Simulation summary

When CuBC4N4 in P-43m, cubic is calculated with HSE, the magnetization M is 0.00 Bohr magnetons per atom.

We ran r²SCAN on the (221) surface of MnFeCo2 in P4/mmm and found that its workfunction is 4.15 eV.

When a Cu3PO4(0001) slab in P-3m1, trigonal is calculated with HSE06, as a correction to r2SCAN, the depth of the HSE06 conduction band minimum below the vacuum level is 3.91 eV and the HSE06 ionization potential of the most stable surface is 5.88 eV.

We ran r2SCAN+rVV10 on InNb3O9 in C2/c and found that its volume per atom is 17.3 Å3/atom.